MoSi3C4 in #156 by PBE => bulk modulus B_0 214 GPa
Cd4HgTe5 in Imm2, (100) surface, 7.0 Å film by MACE-MPA-0+D3(BJ) (machine-learned potential) => surface energy γ 0.32 J/m²
ReAl6 in #63, Ga(Al) center (site 2 of 3), substituted fraction x = 1/24 by PBE => energy of substitution 0.13 eV
ordered Mg0.5Zn0.5O in #156, neutral Vac(Mg) center (site 3 of 3), 36-atom supercell, referenced to the pure elements by vdW-DF (remark: doubtful: it includes the strain energy of another functional's geometry) => E_form 8.80 eV
HfTa3O8 in C2/m by LAK => DOS within ~0.4 eV of E_F 0.410 states/eV per atom
AuInTe2 (11-20) surface in #156, 9.1 Å thick layer by MACE-MPA-0 (machine-learned potential) => surface energy γ 0.18 J/m²
CoNi2Al3 (010) surface in #11, 6.0 Å thick layer by LDA => DOS within ~0.2 eV of E_F 0.578 states/eV per atom
TaMoCN in P-6m2, P substituting for N, 1 in 8 by PBEsol => DOS within ~0.4 eV of E_F 0.525 states/eV per atom
ordered W0.5Mo0.5O3 in #85 by PBE => lattice constant a 5.278 Å, c lattice constant 8.156 Å
TaSi4C5 in Imm2 by PBE => DOS within ~0.4 eV of E_F 0.207 states/eV per atom
SnSb2S2Te2 in #160, As(Te) center (3-fold site), substituted fraction x = 1/8 by PET-MAD-S 1.6 (machine-learned potential) (remark: doubtful: it includes the strain energy of another functional's geometry) => energy of substitution 0.20 eV
Li4PH in I41/a, (001) surface, 12.1 Å film by MS2 => calculated minimum direct band gap 1.806 eV
Hf3SeS5 in P31m, sheet, 1 layer by PBE+D3(BJ) => cleavage energy E_cl 0.39 J/m²
zinc-blende InP in F-43m, (110) surface, 6.2 Å film by PW91 => ionization energy 5.21 eV [observed: ionisation energy = 5.69 eV ((110) face, photothreshold)]
RbKSe3 in #8 by PET-OMat-S+D3(BJ) (machine-learned potential) => E_f -0.83 eV per atom
HfWN2 in #187 by PBE => DOS within ~0.2 eV of E_F 0.174 states/eV per atom, average band velocity magnitude at E_F 2.661 10⁵ m/s, Hill-averaged shear modulus G_H 195.1 GPa, isotropic Young's modulus in the Voigt–Reuss–Hill (VRH) scheme 480.9 GPa, C11 565.3 GPa, C12 178.8 GPa
Al3InSb2As2 in #25, neutral In(As) center (next to 2 Al and 2 In), 32-atom simulation cell by PBEsol => average nearest-neighbor outward relaxation at the defect site 0.135 Å, displacement d_max of the most displaced host atom 0.258 Å
zincblende aluminium antimonide (110) surface, 4.4 Å thick layer by PBEsol => surface energy γ 0.54 J/m²
ordered AlAs0.5Sb0.5 (11-20) surface in #160, 12.7 Å thick layer by PBEsol => ionization energy 4.98 eV
InAlB4N6 in #8, Ge(B) center (site 2 of 4), substituted fraction x = 1/12 by PBEsol (remark: doubtful) => M_tot per cell 0.925 μ_B
Sc2In2AlGaN6 in Cm by PBEsol => harmonic average of the effective mass of holes over crystal directions 1.040 m0, energy of mixing ΔE_mix (reference states: ScInAlN3 and ScInGaN3, both in space group Cm) 1.031 meV atom⁻¹
Sr3GaN3 (0001) surface in #176, 5.4 Å thick layer by PBEsol => surface energy γ 0.55 J/m²
HfSSe in #156, atomically thin sheet, 2-layer slab by PBE+D3(BJ) => ionization energy 5.72 eV
dilithium chromate in #63, neutral Li(i) center, 28-atom simulation cell by PBEsol => calculated largest eigenvalue gap in the neighborhood of the Fermi level 2.335 eV, calculated energy gap between occupied and unoccupied states 0.000 eV